Relaxed structures from a DFT study of the reaction O-H* + AlMe2Cl → O-AlMe2* + HCl (first ligand exchange) on hydroxylated α-Al2O3(0001), with 15.3 bridging OH per nm²

They can include metastable forms, forms that only their symmetry keeps from distorting, and reference structures, such as a clean host or a free molecule. Many lattices were held, and may come from another functional. Learned potentials proposed many of the starting structures, and made any amorphous part.

A slab (50 Al, 2 C, 26 H and 84 O atoms), relaxed in r2SCAN+rVV10 with the first 35 atoms held:
162
Lattice="12.5758 0 0 -6.2879 10.891 0 0 0 22.5" pbc="T T F"
Al 0.001 0 6
Al 8.085 1.556 6
Al 3.594 3.112 6
Al -0.897 4.668 6
Al 7.187 6.224 6
Al 2.696 7.78 6
Al -1.796 9.335 6
O 11.002 0.59 6.137
O 1.299 1.069 6.137
O 3.871 1.453 6.137
O 6.511 2.146 6.137
O 9.383 2.625 6.137
O -0.621 3.009 6.137
O 2.019 3.702 6.137
O 4.892 4.181 6.137
O 7.464 4.565 6.137
O -2.472 5.258 6.137
O 0.401 5.737 6.137
O 2.972 6.121 6.137
O 5.612 6.814 6.137
O -4.091 7.293 6.137
O -1.519 7.677 6.137
O 1.121 8.369 6.137
O 3.994 8.848 6.137
O 6.565 9.233 6.137
O -3.37 9.925 6.137
O -0.498 10.404 6.137
O 2.074 10.789 6.137
Al 5.391 1.038 7.002
Al 0.899 2.594 7.002
Al 8.984 4.149 7.002
Al 4.492 5.705 7.002
Al 0.001 7.261 7.002
Al -4.49 8.817 7.002
Al 3.594 10.373 7.002
Al 2.696 0.52 7.278
Al 10.781 2.076 7.28
Al 6.287 3.631 7.278
Al 1.797 5.186 7.28
Al -2.693 6.742 7.28
Al 5.39 8.3 7.278
Al 0.898 9.854 7.277
O 4.277 0.062 8.277
O 6.788 0.556 8.272
O 9.599 0.933 8.277
O -0.216 1.625 8.278
O 2.295 2.116 8.274
O 5.107 2.487 8.274
O 7.867 3.182 8.285
O 10.379 3.672 8.278
O 0.616 4.044 8.278
O 3.378 4.735 8.277
O 5.891 5.231 8.278
O 8.695 5.598 8.284
O -1.114 6.287 8.281
O 1.398 6.781 8.274
O 4.21 7.156 8.278
O 6.968 7.848 8.282
O -3.094 8.336 8.277
O -0.282 8.708 8.275
O 2.482 9.403 8.277
O 4.992 9.897 8.276
O -4.772 10.268 8.276
Al 0.004 0.005 9.148
Al 8.086 1.55 9.146
Al 7.183 6.227 9.148
Al 2.693 7.779 9.141
Al 3.593 3.108 9.151
Al -0.894 4.666 9.156
Al -1.791 9.328 9.15
Al 5.379 1.026 9.6
Al 0.898 2.601 9.612
Al 8.979 4.152 9.61
Al 4.479 5.709 9.607
Al 0.002 7.253 9.613
Al -4.488 8.823 9.604
Al 3.594 10.377 9.608
O 3.866 1.678 10.448
O 6.699 2.018 10.442
O 4.712 4.081 10.444
O 8.364 0.122 10.461
O 11.186 0.481 10.466
O 1.112 0.967 10.461
O 9.19 2.523 10.466
O -0.625 3.235 10.462
O 2.208 3.594 10.464
O 7.44 4.795 10.486
O -2.293 5.147 10.466
O 0.22 5.627 10.473
O 2.97 6.35 10.459
O 5.79 6.7 10.482
O 8.295 7.186 10.459
O -1.52 7.899 10.459
O 1.31 8.262 10.451
O 3.814 8.744 10.46
O 6.567 9.464 10.452
O -3.182 9.812 10.462
O -0.681 10.294 10.46
Al 6.272 3.59 11.316
Al 2.702 0.52 11.386
Al 10.78 2.08 11.389
Al 1.825 5.175 11.436
Al -2.69 6.741 11.386
Al 5.404 8.316 11.365
Al 0.906 9.85 11.385
Al -0.019 0.032 11.717
Al 8.061 1.582 11.719
Al 3.558 3.145 11.726
Al -0.913 4.692 11.723
Al 7.167 6.27 11.718
Al 2.674 7.783 11.692
Al -1.813 9.355 11.718
O 5.129 2.673 12.508
O 6.942 0.446 12.599
H 4.825 0.601 12.642
O 9.597 1.113 12.567
O -0.429 1.545 12.625
O 2.452 1.985 12.602
O 7.635 3.14 12.59
O -2.057 3.564 12.596
H 8.411 3.731 12.599
O 0.612 4.208 12.58
O 3.195 4.651 12.616
O 8.689 5.77 12.568
O -1.33 6.211 12.624
O 1.547 6.675 12.595
H -0.574 6.826 12.647
O 4.244 7.315 12.585
O 6.773 7.793 12.607
O -2.944 8.223 12.598
H 7.526 8.411 12.631
O -0.27 8.881 12.559
O 2.289 9.305 12.612
O 5.142 9.777 12.604
H 3.031 9.935 12.636
O -4.77 10.434 12.56
O -2.215 10.875 12.617
H 0.32 2.168 12.656
O 6.013 5.203 12.755
H 7.303 0.181 13.449
H 2.836 1.728 13.445
H 5.277 2.896 13.435
H -1.688 3.296 13.443
H 6.555 4.719 13.4
H 4.249 7.809 13.413
H -2.566 7.949 13.439
H 5.562 9.499 13.425
H 9.78 1.336 13.481
H 0.8 4.44 13.49
H 8.864 6.025 13.475
H 1.885 6.492 13.48
H -0.098 9.112 13.473
H -4.596 10.695 13.466
Al 4.327 5.37 13.749
H 2.889 7.454 14.922
H 5.874 3.363 15.019
C 4.988 4.011 15.141
C 3.548 6.603 15.155
H 4.164 3.333 15.413
H 4.391 7.036 15.718
H 3.019 5.991 15.897
H 5.198 4.57 16.062

A slab (50 Al, 2 C, 26 H and 84 O atoms), relaxed in r2SCAN+rVV10 with the first 35 atoms held:
162
Lattice="12.5758 0 0 -6.2879 10.891 0 0 0 22.5" pbc="T T F"
Al 0.001 0 6
Al 8.085 1.556 6
Al 3.594 3.112 6
Al -0.897 4.668 6
Al 7.187 6.224 6
Al 2.696 7.78 6
Al -1.796 9.335 6
O 11.002 0.59 6.137
O 1.299 1.069 6.137
O 3.871 1.453 6.137
O 6.511 2.146 6.137
O 9.383 2.625 6.137
O -0.621 3.009 6.137
O 2.019 3.702 6.137
O 4.892 4.181 6.137
O 7.464 4.565 6.137
O -2.472 5.258 6.137
O 0.401 5.737 6.137
O 2.972 6.121 6.137
O 5.612 6.814 6.137
O -4.091 7.293 6.137
O -1.519 7.677 6.137
O 1.121 8.369 6.137
O 3.994 8.848 6.137
O 6.565 9.233 6.137
O -3.37 9.925 6.137
O -0.498 10.404 6.137
O 2.074 10.788 6.137
Al 5.39 1.038 7.002
Al 0.899 2.594 7.002
Al 8.984 4.149 7.002
Al 4.492 5.705 7.002
Al 0.001 7.261 7.002
Al -4.49 8.817 7.002
Al 3.594 10.373 7.002
Al 2.695 0.519 7.281
Al 10.779 2.074 7.28
Al 6.288 3.629 7.279
Al 1.798 5.187 7.277
Al -2.695 6.742 7.278
Al 5.391 8.299 7.277
Al 0.899 9.857 7.278
O 4.275 0.07 8.285
O 6.783 0.559 8.28
O 9.598 0.934 8.278
O -0.218 1.626 8.284
O 2.293 2.116 8.28
O 5.105 2.489 8.281
O 7.87 3.175 8.281
O 10.384 3.665 8.286
O 0.608 4.045 8.283
O 3.378 4.73 8.275
O 5.891 5.223 8.273
O 8.704 5.594 8.277
O -1.114 6.291 8.285
O 1.394 6.782 8.276
O 4.213 7.157 8.262
O 6.975 7.845 8.273
O -3.09 8.338 8.275
O -0.288 8.713 8.278
O 2.479 9.406 8.272
O 4.993 9.899 8.273
O -4.774 10.267 8.276
Al 7.192 6.219 9.145
Al 2.702 7.788 9.141
Al 8.084 1.553 9.154
Al 3.594 3.109 9.158
Al -0.902 4.666 9.157
Al -1.799 9.336 9.15
Al -6.286 10.888 9.154
Al 5.377 1.043 9.619
Al 0.89 2.585 9.602
Al 8.977 4.141 9.615
Al 4.508 5.707 9.591
Al -0.003 7.271 9.601
Al -4.494 8.816 9.605
Al 3.595 10.377 9.607
O 2.99 6.36 10.406
O 5.811 6.696 10.443
O 8.306 7.177 10.445
O 1.308 8.264 10.447
O 3.815 8.745 10.442
O 8.36 0.128 10.453
O 11.185 0.477 10.47
O 1.098 0.957 10.464
O 3.854 1.694 10.472
O 6.684 2.035 10.475
O 9.198 2.518 10.475
O -0.598 3.23 10.511
O 2.178 3.614 10.456
O 4.687 4.085 10.469
O 7.456 4.78 10.459
O -2.28 5.135 10.468
O 0.205 5.629 10.478
O -1.518 7.896 10.475
O 6.56 9.447 10.452
O -3.183 9.815 10.456
O -0.683 10.293 10.476
Al 1.839 5.253 11.287
Al 2.686 0.527 11.379
Al 10.782 2.062 11.411
Al 6.268 3.632 11.405
Al -2.714 6.73 11.376
Al 5.4 8.268 11.398
Al 0.923 9.85 11.363
Al 8.052 1.578 11.726
Al 3.551 3.212 11.746
Al -0.916 4.692 11.74
Al 7.171 6.236 11.708
Al 2.754 7.801 11.717
Al -1.819 9.362 11.717
Al 6.241 10.848 11.725
O 2.344 2.045 12.548
O 8.697 5.744 12.547
O 1.589 6.665 12.529
O -4.768 10.443 12.549
O 6.931 0.416 12.6
O 9.591 1.102 12.57
O 5.066 2.676 12.587
O 7.631 3.092 12.632
H 0.936 3.398 12.605
O -2.02 3.542 12.617
O 3.057 4.694 12.627
O 6.013 5.136 12.577
O -1.389 6.184 12.647
H 0.801 7.213 12.64
O 4.255 7.348 12.573
O 6.8 7.763 12.592
O -2.958 8.229 12.58
H 7.556 8.374 12.597
O -0.275 8.815 12.599
O 2.269 9.308 12.593
O 5.101 9.732 12.573
O -2.235 10.887 12.618
H 4.787 0.633 12.663
O -0.458 1.451 12.676
H 8.37 3.725 12.665
H 4.405 6.393 12.672
H 3.027 9.916 12.66
H 0.408 1.86 12.794
O 0.606 4.3 12.769
H -0.812 6.943 12.784
H 7.329 0.151 13.435
H 5.33 9.374 13.436
H 9.767 1.318 13.487
H 2.599 1.872 13.462
H 5.231 2.928 13.497
H -1.668 3.306 13.479
H 6.291 4.92 13.47
H 8.887 5.958 13.461
H -2.702 8.002 13.477
H -0.118 9.171 13.48
H -4.576 10.58 13.477
Al 1.98 4.851 14.056
H 1.434 2.478 15.13
H 3.188 2.687 15.091
H 0.51 6.656 15.115
H 2.171 7.223 15.089
C 2.236 3.227 15.223
C 1.552 6.339 15.279
H 2.227 3.525 16.278
H 1.638 6.081 16.34

A slab (50 Al, 2 C, 1 Cl, 27 H and 84 O atoms), relaxed in r2SCAN+rVV10 with the first 35 atoms held:
164
Lattice="12.5758 0 0 -6.2879 10.891 0 0 0 22.5" pbc="T T F"
Al 0.001 0 6
Al 8.085 1.556 6
Al 3.594 3.112 6
Al -0.897 4.668 6
Al 7.187 6.224 6
Al 2.696 7.78 6
Al -1.796 9.335 6
O 11.002 0.59 6.137
O 1.299 1.069 6.137
O 3.871 1.453 6.137
O 6.511 2.146 6.137
O 9.383 2.625 6.137
O -0.621 3.009 6.137
O 2.019 3.702 6.137
O 4.892 4.181 6.137
O 7.464 4.565 6.137
O -2.472 5.258 6.137
O 0.401 5.737 6.137
O 2.972 6.121 6.137
O 5.612 6.814 6.137
O -4.091 7.293 6.137
O -1.519 7.677 6.137
O 1.121 8.369 6.137
O 3.994 8.848 6.137
O 6.565 9.233 6.137
O -3.37 9.925 6.137
O -0.498 10.404 6.137
O 2.074 10.789 6.137
Al 5.391 1.038 7.002
Al 0.899 2.594 7.002
Al 8.984 4.149 7.002
Al 4.492 5.705 7.002
Al 0.001 7.261 7.002
Al -4.491 8.817 7.002
Al 3.594 10.373 7.002
Al 2.695 0.517 7.28
Al 10.779 2.075 7.28
Al 6.292 3.63 7.278
Al 1.796 5.188 7.277
Al -2.694 6.742 7.278
Al 5.391 8.298 7.279
Al 0.899 9.855 7.278
O 4.274 0.07 8.28
O 6.787 0.559 8.275
O 9.6 0.93 8.276
O -0.214 1.623 8.279
O 2.294 2.121 8.286
O 5.107 2.489 8.278
O 7.872 3.175 8.277
O 10.385 3.668 8.277
O 0.618 4.042 8.285
O 3.377 4.733 8.279
O 5.887 5.221 8.275
O 8.703 5.596 8.274
O -1.117 6.293 8.273
O 1.399 6.782 8.275
O 4.206 7.153 8.276
O 6.973 7.843 8.275
O -3.094 8.339 8.274
O -0.286 8.714 8.274
O 2.482 9.402 8.275
O 4.991 9.892 8.275
O -4.776 10.268 8.275
Al 3.6 3.115 9.139
Al 7.192 6.216 9.149
Al 2.694 7.782 9.148
Al 6.288 10.889 9.146
Al 8.088 1.553 9.152
Al -0.904 4.671 9.154
Al -1.799 9.336 9.152
Al 5.392 1.036 9.608
Al 0.897 2.596 9.608
Al 8.985 4.144 9.613
Al 4.499 5.707 9.601
Al -0.01 7.278 9.601
Al -4.493 8.806 9.606
Al 3.589 10.369 9.609
O 0.195 5.636 10.435
O 5.805 6.7 10.443
O 1.312 8.265 10.447
O 8.359 0.119 10.458
O 11.186 0.469 10.464
O 1.103 0.961 10.463
O 3.856 1.68 10.456
O 6.696 2.033 10.459
O 9.207 2.513 10.464
O -0.608 3.222 10.479
O 2.213 3.621 10.497
O 4.694 4.075 10.475
O 7.462 4.781 10.451
O -2.28 5.131 10.467
O 2.98 6.329 10.464
O 8.305 7.177 10.459
O -1.524 7.906 10.459
O 3.809 8.732 10.46
O 6.56 9.445 10.455
O -3.191 9.813 10.457
O -0.691 10.3 10.463
Al 1.752 5.24 11.332
Al 2.681 0.508 11.371
Al 10.788 2.064 11.4
Al 6.305 3.62 11.403
Al -2.684 6.732 11.391
Al 5.396 8.267 11.384
Al 0.898 9.852 11.391
Al 8.07 1.573 11.72
Al 3.608 3.109 11.692
Al -0.894 4.675 11.737
Al 7.177 6.226 11.715
Al 2.686 7.812 11.722
Al -1.825 9.363 11.724
Al 6.244 10.857 11.711
O 6.015 5.112 12.535
O 1.532 6.679 12.509
O 4.037 0.008 12.609
O 6.934 0.444 12.592
O 9.608 1.094 12.565
O 2.377 2.061 12.561
O 5.112 2.638 12.568
O 7.662 3.088 12.615
O -1.996 3.537 12.623
O 0.692 4.331 12.611
H 4.055 5.251 12.639
O 8.716 5.752 12.554
O -1.309 6.208 12.605
H -0.563 6.832 12.628
O 4.218 7.29 12.552
O 6.767 7.744 12.614
O -2.951 8.223 12.597
H 7.529 8.349 12.644
O -0.285 8.889 12.567
O 2.268 9.319 12.624
O 5.125 9.734 12.594
O -4.772 10.447 12.551
H 4.785 0.63 12.658
O -0.445 1.462 12.656
H 0.406 1.91 12.723
H 1.043 3.434 12.677
H 8.39 3.73 12.67
H 3.013 9.944 12.661
O 3.287 4.639 12.787
H 1.627 6.459 13.442
H -2.596 7.947 13.447
H 5.48 9.47 13.447
H 7.278 0.191 13.452
H 9.762 1.343 13.478
H 2.643 1.834 13.46
H 5.296 2.884 13.484
H -1.631 3.293 13.478
H 6.122 4.936 13.48
H 8.858 5.946 13.482
H 4.391 7.494 13.473
H -0.106 9.122 13.479
H -4.57 10.596 13.476
Al 3.004 4.56 14.656
H 1.192 2.656 14.994
H 2.647 7.178 15.087
H 2.826 2.013 15.305
H 1.131 6.288 15.301
C 2.191 2.91 15.363
Cl 5.101 4.454 15.387
C 2.223 6.214 15.393
H 2.083 3.092 16.441
H 2.418 6.134 16.471

A slab (50 Al, 2 C, 1 Cl, 27 H and 84 O atoms), relaxed in r2SCAN+rVV10 with the first 35 atoms held:
164
Lattice="12.5758 0 0 -6.2879 10.891 0 0 0 22.5" pbc="T T F"
Al 0.001 0 6
Al 8.085 1.556 6
Al 3.594 3.112 6
Al -0.897 4.668 6
Al 7.187 6.224 6
Al 2.696 7.78 6
Al -1.796 9.335 6
O 11.002 0.59 6.137
O 1.299 1.069 6.137
O 3.871 1.453 6.137
O 6.511 2.146 6.137
O 9.383 2.625 6.137
O -0.621 3.009 6.137
O 2.019 3.702 6.137
O 4.892 4.181 6.137
O 7.464 4.565 6.137
O -2.472 5.258 6.137
O 0.401 5.737 6.137
O 2.972 6.121 6.137
O 5.612 6.814 6.137
O -4.091 7.293 6.137
O -1.519 7.677 6.137
O 1.121 8.369 6.137
O 3.994 8.848 6.137
O 6.565 9.233 6.137
O -3.37 9.925 6.137
O -0.498 10.404 6.137
O 2.074 10.789 6.137
Al 5.391 1.038 7.002
Al 0.899 2.594 7.002
Al 8.984 4.149 7.002
Al 4.492 5.705 7.002
Al 0.001 7.261 7.002
Al -4.491 8.817 7.002
Al 3.594 10.373 7.002
Al 2.695 0.519 7.28
Al 10.778 2.073 7.28
Al 6.288 3.628 7.279
Al 1.797 5.186 7.277
Al -2.695 6.742 7.278
Al 5.392 8.3 7.275
Al 0.899 9.857 7.279
O 4.275 0.07 8.285
O 6.783 0.559 8.281
O 9.597 0.934 8.277
O -0.217 1.627 8.281
O 2.293 2.117 8.281
O 5.104 2.49 8.282
O 7.869 3.175 8.282
O 10.383 3.665 8.285
O 0.608 4.045 8.282
O 3.378 4.731 8.278
O 5.891 5.223 8.274
O 8.703 5.593 8.276
O -1.114 6.291 8.284
O 1.396 6.78 8.277
O 4.212 7.156 8.262
O 6.974 7.844 8.272
O -3.09 8.338 8.275
O -0.288 8.712 8.278
O 2.48 9.405 8.272
O 4.992 9.898 8.273
O -4.773 10.268 8.274
Al 7.193 6.22 9.144
Al 2.702 7.786 9.133
Al 0.003 0 9.15
Al 8.083 1.552 9.157
Al 3.593 3.108 9.162
Al -0.904 4.665 9.156
Al -1.799 9.337 9.152
Al 5.377 1.044 9.62
Al 0.89 2.586 9.602
Al 8.975 4.14 9.615
Al 4.506 5.704 9.588
Al -0.006 7.27 9.601
Al -4.49 8.817 9.603
Al 3.596 10.379 9.608
O 2.996 6.362 10.421
O 5.801 6.699 10.446
O 8.305 7.176 10.441
O 1.309 8.268 10.442
O 3.82 8.736 10.446
O 6.563 9.451 10.441
O 8.358 0.127 10.453
O 11.187 0.483 10.459
O 1.099 0.958 10.463
O 3.854 1.695 10.474
O 6.683 2.034 10.478
O 9.195 2.517 10.476
O -0.601 3.229 10.506
O 2.178 3.616 10.459
O 4.686 4.087 10.472
O 7.452 4.781 10.459
O -2.282 5.135 10.466
O 0.205 5.63 10.477
O -1.519 7.895 10.475
O -3.182 9.815 10.457
O -0.683 10.293 10.477
Al 1.832 5.252 11.299
Al 2.686 0.526 11.387
Al 10.779 2.062 11.411
Al 6.268 3.631 11.41
Al -2.714 6.73 11.378
Al 5.419 8.284 11.382
Al 0.919 9.854 11.368
Al 8.051 1.579 11.733
Al -0.919 4.689 11.737
Al 7.173 6.233 11.706
Al 2.731 7.808 11.695
Al -1.82 9.36 11.72
Al 6.242 10.855 11.719
Al 3.55 3.214 11.752
O 2.345 2.044 12.548
O 8.695 5.744 12.547
O 1.591 6.673 12.527
O 5.101 9.729 12.545
O -4.773 10.442 12.546
O 6.932 0.415 12.603
O 9.592 1.098 12.565
O 5.066 2.678 12.59
O 7.628 3.094 12.632
H 0.942 3.381 12.555
O -2.023 3.542 12.613
O 3.058 4.699 12.638
O 6.005 5.142 12.572
O -1.388 6.179 12.643
H 4.37 6.338 12.627
O 4.242 7.31 12.6
O 6.786 7.756 12.573
O -2.959 8.226 12.58
H 7.529 8.379 12.623
O -0.272 8.817 12.599
O 2.277 9.306 12.588
O -2.236 10.884 12.619
H 4.788 0.629 12.666
O -0.469 1.447 12.676
H 8.368 3.724 12.671
O 0.613 4.28 12.744
H 0.806 7.215 12.672
H 3.028 9.923 12.655
H 0.388 1.858 12.838
H -0.809 6.936 12.785
H 7.314 0.156 13.447
H 9.791 1.246 13.49
H 2.591 1.874 13.466
H 5.231 2.924 13.502
H -1.687 3.302 13.48
H 6.26 4.947 13.478
H 8.879 5.957 13.462
H -2.714 8.006 13.482
H -0.122 9.16 13.485
H 5.268 9.49 13.47
H -4.602 10.539 13.484
H 4.437 7.723 13.977
Al 1.96 4.803 14.072
H 0.293 6.462 15.047
H 3.247 2.667 15.072
H 1.898 7.183 15.137
H 1.5 2.434 15.183
C 2.293 3.196 15.229
C 1.35 6.245 15.267
Cl 4.693 8.214 15.264
H 2.318 3.513 16.278
H 1.402 5.98 16.328

A slab (50 Al, 2 C, 1 Cl, 27 H and 84 O atoms), relaxed in r2SCAN+rVV10 with the first 35 atoms held:
164
Lattice="12.5758 0 0 -6.2879 10.891 0 0 0 22.5" pbc="T T F"
Al 0.001 0 6
Al 8.085 1.556 6
Al 3.594 3.112 6
Al -0.897 4.668 6
Al 7.187 6.224 6
Al 2.696 7.78 6
Al -1.796 9.335 6
O 11.002 0.59 6.137
O 1.299 1.069 6.137
O 3.871 1.453 6.137
O 6.511 2.146 6.137
O 9.383 2.625 6.137
O -0.621 3.009 6.137
O 2.019 3.702 6.137
O 4.892 4.181 6.137
O 7.464 4.565 6.137
O -2.472 5.258 6.137
O 0.401 5.737 6.137
O 2.972 6.121 6.137
O 5.612 6.814 6.137
O -4.091 7.293 6.137
O -1.519 7.677 6.137
O 1.121 8.369 6.137
O 3.994 8.848 6.137
O 6.565 9.233 6.137
O -3.37 9.925 6.137
O -0.498 10.404 6.137
O 2.074 10.789 6.137
Al 5.391 1.038 7.002
Al 0.899 2.594 7.002
Al 8.984 4.149 7.002
Al 4.492 5.705 7.002
Al 0.001 7.261 7.002
Al -4.491 8.817 7.002
Al 3.594 10.373 7.002
Al 2.695 0.517 7.279
Al 10.779 2.074 7.28
Al 6.292 3.63 7.278
Al 1.796 5.188 7.277
Al -2.694 6.742 7.278
Al 5.391 8.298 7.279
Al 0.899 9.855 7.278
O 4.274 0.07 8.28
O 6.787 0.559 8.276
O 9.6 0.93 8.277
O -0.214 1.623 8.279
O 2.295 2.121 8.287
O 5.107 2.489 8.279
O 7.872 3.175 8.277
O 10.385 3.668 8.277
O 0.618 4.042 8.285
O 3.377 4.733 8.279
O 5.887 5.221 8.276
O 8.702 5.596 8.275
O -1.117 6.293 8.273
O 1.399 6.782 8.275
O 4.207 7.153 8.276
O 6.973 7.843 8.276
O -3.094 8.339 8.274
O -0.285 8.714 8.274
O 2.481 9.403 8.275
O 4.991 9.892 8.276
O -4.775 10.268 8.276
Al 3.6 3.115 9.14
Al 2.694 7.782 9.148
Al 6.288 10.889 9.147
Al 8.088 1.553 9.153
Al -0.904 4.671 9.153
Al 7.192 6.217 9.15
Al -1.799 9.336 9.153
Al 5.392 1.036 9.609
Al 0.897 2.595 9.607
Al 8.984 4.144 9.613
Al 4.499 5.707 9.601
Al -0.01 7.278 9.6
Al -4.493 8.807 9.606
Al 3.589 10.369 9.608
O 0.194 5.636 10.433
O 5.806 6.7 10.444
O 1.312 8.265 10.446
O 8.36 0.119 10.458
O 11.185 0.469 10.465
O 1.103 0.961 10.464
O 3.857 1.68 10.457
O 6.696 2.033 10.46
O 9.207 2.513 10.465
O -0.608 3.221 10.478
O 2.213 3.621 10.496
O 4.694 4.076 10.476
O 7.462 4.781 10.454
O -2.28 5.131 10.467
O 2.98 6.329 10.464
O 8.305 7.178 10.46
O -1.523 7.906 10.459
O 3.81 8.731 10.459
O 6.561 9.445 10.455
O -3.191 9.812 10.459
O -0.69 10.299 10.463
Al 1.75 5.241 11.33
Al 2.681 0.508 11.372
Al 10.787 2.064 11.399
Al 6.304 3.62 11.406
Al -2.683 6.732 11.39
Al 5.396 8.267 11.385
Al 0.899 9.852 11.39
Al 8.07 1.573 11.72
Al 3.607 3.111 11.692
Al -0.895 4.674 11.735
Al 7.178 6.226 11.718
Al 2.687 7.811 11.722
Al -1.825 9.364 11.725
Al 6.244 10.858 11.712
O 6.015 5.113 12.539
O 1.531 6.68 12.507
O 4.037 0.008 12.61
O 6.935 0.444 12.592
O 9.609 1.095 12.566
O 2.376 2.06 12.561
O 5.11 2.64 12.57
O 7.662 3.088 12.616
O -1.996 3.537 12.622
O 0.691 4.33 12.608
H 4.051 5.249 12.647
O 8.719 5.752 12.554
O -1.308 6.208 12.604
H -0.561 6.832 12.626
O 4.219 7.291 12.553
O 6.769 7.745 12.615
O -2.945 8.221 12.602
H 7.53 8.35 12.643
O -0.284 8.889 12.566
O 2.269 9.319 12.622
O 5.127 9.733 12.596
O -4.772 10.446 12.552
H 4.785 0.631 12.657
O -0.445 1.463 12.657
H 0.407 1.91 12.723
H 1.042 3.433 12.673
H 8.391 3.729 12.671
H 3.015 9.943 12.661
O 3.281 4.638 12.789
H 1.621 6.463 13.441
H -2.576 7.942 13.445
H 5.487 9.467 13.446
H 7.279 0.191 13.452
H 9.761 1.35 13.478
H 2.643 1.835 13.46
H 5.289 2.888 13.486
H -1.628 3.29 13.475
H 6.119 4.936 13.484
H 8.868 5.956 13.479
H 4.387 7.496 13.475
H -0.108 9.124 13.478
H -4.571 10.6 13.476
Al 2.977 4.558 14.656
H 1.152 2.664 14.978
H 2.616 7.177 15.089
H 2.778 2.011 15.311
H 1.103 6.286 15.306
C 2.149 2.913 15.357
Cl 5.072 4.445 15.39
C 2.195 6.212 15.396
H 2.028 3.099 16.433
H 2.392 6.136 16.473

A slab (50 Al, 2 C, 1 Cl, 27 H and 84 O atoms), relaxed in r2SCAN+rVV10 with the first 35 atoms held:
164
Lattice="12.5758 0 0 -6.2879 10.891 0 0 0 22.5" pbc="T T F"
Al 0.001 0 6
Al 8.085 1.556 6
Al 3.594 3.112 6
Al -0.897 4.668 6
Al 7.187 6.224 6
Al 2.696 7.78 6
Al -1.796 9.335 6
O 11.002 0.59 6.137
O 1.299 1.069 6.137
O 3.871 1.453 6.137
O 6.511 2.146 6.137
O 9.383 2.625 6.137
O -0.621 3.009 6.137
O 2.019 3.702 6.137
O 4.892 4.181 6.137
O 7.464 4.565 6.137
O -2.472 5.258 6.137
O 0.401 5.737 6.137
O 2.972 6.121 6.137
O 5.612 6.814 6.137
O -4.091 7.293 6.137
O -1.519 7.677 6.137
O 1.121 8.369 6.137
O 3.994 8.848 6.137
O 6.565 9.233 6.137
O -3.37 9.925 6.137
O -0.498 10.404 6.137
O 2.074 10.789 6.137
Al 5.391 1.038 7.002
Al 0.899 2.594 7.002
Al 8.984 4.149 7.002
Al 4.492 5.705 7.002
Al 0.001 7.261 7.002
Al -4.491 8.817 7.002
Al 3.594 10.373 7.002
Al 2.695 0.518 7.28
Al 10.78 2.074 7.279
Al 6.291 3.63 7.278
Al 1.797 5.187 7.278
Al -2.696 6.743 7.277
Al 5.391 8.299 7.28
Al 0.899 9.855 7.278
O 4.276 0.068 8.277
O 6.788 0.558 8.275
O 9.599 0.93 8.276
O -0.214 1.624 8.279
O 2.296 2.123 8.286
O 5.11 2.49 8.277
O 7.871 3.176 8.276
O 10.382 3.669 8.274
O 0.62 4.044 8.284
O 3.376 4.732 8.283
O 5.885 5.222 8.278
O 8.699 5.598 8.274
O -1.116 6.291 8.273
O 1.399 6.78 8.277
O 4.204 7.152 8.278
O 6.971 7.845 8.275
O -3.094 8.338 8.274
O -0.284 8.711 8.276
O 2.48 9.401 8.276
O 4.991 9.893 8.277
O -4.774 10.268 8.275
Al 3.603 3.111 9.144
Al -0.903 4.667 9.142
Al 2.694 7.781 9.147
Al 0.002 -0.001 9.151
Al 8.088 1.552 9.151
Al 7.187 6.221 9.15
Al -1.799 9.334 9.151
Al 5.394 1.032 9.607
Al 0.899 2.595 9.614
Al 8.975 4.146 9.608
Al 4.495 5.704 9.607
Al -0.009 7.273 9.599
Al -4.495 8.814 9.607
Al 3.593 10.371 9.609
O 3.865 1.675 10.447
O 0.195 5.635 10.442
O 5.799 6.706 10.448
O 8.362 0.116 10.458
O 11.187 0.476 10.464
O 1.111 0.961 10.457
O 6.699 2.031 10.457
O 9.202 2.515 10.459
O -0.617 3.236 10.466
O 2.208 3.616 10.506
O 4.688 4.074 10.483
O 7.456 4.785 10.453
O -2.292 5.142 10.46
O 2.975 6.319 10.477
O 8.298 7.183 10.458
O -1.523 7.899 10.459
O 1.312 8.254 10.453
O 3.809 8.732 10.459
O 6.564 9.456 10.458
O -3.186 9.81 10.459
O -0.683 10.293 10.459
Al 1.743 5.211 11.345
Al 2.693 0.505 11.385
Al 10.781 2.068 11.39
Al 6.302 3.621 11.401
Al -2.7 6.74 11.389
Al 5.399 8.291 11.385
Al 0.904 9.847 11.388
Al 12.552 0.015 11.721
Al 8.067 1.571 11.719
Al 3.6 3.088 11.704
Al -0.936 4.681 11.707
Al 7.164 6.235 11.717
Al 2.689 7.799 11.715
Al -1.816 9.353 11.72
O 6.008 5.115 12.543
O 1.558 6.651 12.548
O 6.939 0.435 12.594
O 9.608 1.096 12.563
O -0.421 1.54 12.621
O 2.432 2.003 12.55
H 0.343 2.143 12.645
O 5.128 2.633 12.559
O 7.662 3.089 12.613
O -2.038 3.551 12.608
O 0.627 4.258 12.591
O 8.705 5.76 12.554
O -1.319 6.206 12.614
H -0.583 6.844 12.62
O 4.223 7.309 12.56
O 6.763 7.757 12.616
O -2.947 8.221 12.596
H 7.52 8.369 12.647
O -0.275 8.869 12.562
O 2.272 9.308 12.622
O 5.138 9.77 12.598
O -4.77 10.436 12.563
O -2.227 10.873 12.614
H 4.804 0.61 12.657
H 8.399 3.72 12.666
H 4.055 5.223 12.664
H 3.023 9.928 12.66
O 3.288 4.611 12.821
H 7.297 0.181 13.449
H -1.651 3.267 13.441
H -2.591 7.949 13.446
H 5.511 9.495 13.441
H 9.763 1.349 13.474
H 2.676 1.782 13.453
H 5.329 2.848 13.477
H 0.622 4.665 13.462
H 6.152 4.922 13.48
H 8.85 5.967 13.478
H 1.785 6.493 13.472
H 4.395 7.537 13.475
H -0.109 9.125 13.471
H -4.59 10.665 13.476
Al 3.078 4.475 14.691
H 1.229 2.607 14.918
H 2.646 7.087 15.155
H 2.826 1.943 15.327
C 2.201 2.846 15.362
Cl 5.155 4.398 15.422
C 2.234 6.108 15.431
H 1.14 6.187 15.351
H 2.027 3.021 16.432
H 2.427 6.007 16.508
